First-principles data

According to GGA-PBEsol, Cd substituting for In (CdIn) in ZnInNO (Pmc2_1) (on 1 of 8 sublattice sites) (remark: doubtful: the moment doesn't fit the electron count, so bands are partly filled on this k-mesh) has a calculated E_gap (HOMO-LUMO) of 0.000 eV.